[rev-vdW-DF2] atomic H adsorbed on Ru(0001) precovered with 9.8 H per nm², 1.02 nm² cell: net Bader charge on the adsorbate = -0.23 e, work function change on adsorption = -0.01 eV, highest harmonic wavenumber of the adsorbate = 1124 cm-1